Task: estimate the DFT-HSE06 result for a cobalt-on-indium substitution in bixbyite indium oxide (charge +1, spin 1/2, on the In site with 6 O at a mean 2.18 Å, about S6 symmetry, nucleus: In with 6 O at 2.14 to 2.23 Å, 6.35 Å from the atom with the most spin, mean of 6 alike) (remark: the isotropic part lacks core polarization).
Answer: ¹¹⁵In hyperfine A-tensor eigenvalue with the smallest absolute value 1.49 MHz, intermediate-magnitude principal value of the ¹¹⁵In hyperfine tensor 1.55 MHz and ¹¹⁵In hyperfine A-tensor eigenvalue with the largest absolute value 1.73 MHz

Task: estimate the DFT-HSE06 result for a complex of the oxygen self-interstitial and a magnesium-on-zinc substitution in IGZO (InGaZnO4) in P2/m (Ga and Zn ordered in rows, charge +1, spin 1/2, about Cs symmetry, nucleus: In with 5 O at 2.07 to 2.20 Å, 2.59 Å from the atom with the most spin) (remark: the isotropic part lacks core polarization).
Answer: ¹¹⁵In hyperfine A-tensor eigenvalue with the smallest absolute value -12.0 MHz, intermediate-magnitude principal value of the ¹¹⁵In hyperfine tensor -12.2 MHz and ¹¹⁵In hyperfine A-tensor eigenvalue with the largest absolute value -16.8 MHz